Within HSE06 hybrid DFT, a complex of a lithium-for-gallium substitution and a lithium-for-gallium substitution in beta-Ga2O3 [C2/m] (charge -1, spin 1/2, on the Ga site with 4 O at a mean 1.84 Å and the Ga site with 4 O at a mean 1.84 Å, about C2 symmetry, nucleus: Ga with 4 O at 1.83 to 1.86 Å, 1.84 Å from the atom with the most spin, mean of 2 alike) (remark: the isotropic part lacks core polarization) is found to have a smallest-magnitude principal value of the ⁶⁹Ga hyperfine tensor of -63.6 MHz, a ⁶⁹Ga A-tensor eigenvalue of intermediate magnitude of -66.8 MHz and a ⁶⁹Ga principal hyperfine coupling constant (largest in magnitude) of -67.8 MHz.